low-density a-InGaZnO4 (ρ = 5.24 g/cm³), Ga atom (bonded to 4 O; 3.64 Å from the defect) at an O vacancy (charge +2; the missing O was bonded to 2 Ga and 1 Zn; nearest metals Zn at 1.7 Å, Ga at 2.6 Å, Ga at 2.8 Å, Ga at 3.6 Å and Ga at 3.7 Å); LAK on r²SCAN geometries (remark: such values missed their lab check; a learned potential made the glass; includes a lasting rearrangement of the glass); quadrupole coupling C_Q of ⁷¹Ga: -18.2 MHz